{"compound": "CsDyMo2O8", "space_group": "P2/c, monoclinic", "method": "r2SCAN meta-GGA", "remark": "4f levels left out", "dE_g/dP [meV/GPa]": -4.4, "calculated band gap volume deformation potential [eV]": 0.16, "bulk modulus [GPa]": 36.3}
{"compound": "Na6CaCl8", "space_group": "Fm-3m, cubic", "method": "r2SCAN meta-GGA", "dE_g/dP [meV/GPa]": 165, "calculated band gap volume deformation potential [eV]": -3.67, "calculated derivative of the smallest direct gap with respect to ln V [eV]": -3.67, "bulk modulus [GPa]": 22.2}